copper (Cu) (Fm-3m, No. 225), Ag_Cu-N_i pair, supercell, N$_{sites}$ = 108
functional: PBEsol on rescaled r²SCAN geometries
remark: not checked against measurements; only an order of magnitude, with no vibrational entropy
log₁₀ K$_{pair}$ at 100 °C (dilute-limit equilibrium ratio of pair concentration to the product of isolated-solute concentrations, all per host atom): 2.2
log₁₀ K$_{pair}$ at 400 °C (dilute-limit equilibrium ratio of pair concentration to the product of isolated-solute concentrations, all per host atom): 1.8